Calculated properties

Hf2 O3 [P-4m2] / r²SCAN / total magnetic moment per atom: 0.00 Bohr magnetons per atom
Y2Fe2Al [Immm] / r²SCAN / total magnetic moment per atom: 0.00 Bohr magnetons per atom
Al1 H1 Mn4 Ti3 [Pmmm] / GGA-PBEsol / total magnetic moment per atom: 0.38 Bohr magnetons per atom
FePdPt9Cr2Te20 [P3m1] / r²SCAN / total magnetic moment per atom: 0.09 Bohr magnetons per atom
N2 Ta2 Ti1 [R-3m] / r²SCAN / total magnetic moment per atom: 0.00 Bohr magnetons per atom
Be1 Co4 Si8 [Pm-3m] / r²SCAN / total magnetic moment per atom: 0.00 Bohr magnetons per atom
Co3 Zr1 [R-3m] / r²SCAN / total magnetic moment per atom: 0.92 Bohr magnetons per atom
GeV2O6 [P42/mnm] / r²SCAN / total magnetic moment per atom: 0.00 Bohr magnetons per atom
Lu1 O7 Rb1 Sb2 [Ima2] / r²SCAN / total magnetic moment per atom: 0.00 Bohr magnetons per atom
Ir1 N2 O7 [P2_1] / r²SCAN+rVV10 (remark: the magnetic order is undecided) / total magnetic moment per atom: 0.01 Bohr magnetons per atom
CsPO3 [C2221] / r²SCAN0 / total magnetic moment per atom: 0.00 Bohr magnetons per atom
α-berlinite AlPO4 / r²SCAN+rVV10 / total magnetic moment per atom: 0.00 Bohr magnetons per atom